1. tetragonal Ag2NiGeS4 (space group No. 82): vdW-DF2 energy of formation -0.38 eV per atom
2. Sr3S2Se (space group P-3m1): DFT (r2SCAN) mean electron mass 0.41 electron masses